First-principles data

- binding of the C₃H₃N₂⁻ anion to [Sn(H₂O)₅]²⁺ yielding [Sn(C₃H₄N₂)(OH)(H₂O)]⁺ + 3 H₂O in water, ligand, in any protonation state: imidazole: PBE0-D3(BJ)/SMD//B3LYP-D4 with 12 explicit outer waters (remark: the same calculation in ωB97M-V/SMD missed its lab check; the method's mean absolute error on like measurements is 2.2 log units) log₁₀ K_bind (25 °C) 15.7
- the aqueous equilibrium [Zn(H2O)6]²⁺ + C4H2O4²⁻ ⇌ [Zn(C4H2O4)(H2O)5] + H2O, ligand, in any protonation state: maleate: r²SCAN-D4/SMD//B3LYP-D4 with 12 explicit outer waters (remark: the same calculation in ωB97M-V/SMD missed its lab check; the method's mean absolute error on like measurements is 1.9 log units) log₁₀ K_bind (25 °C) 6.1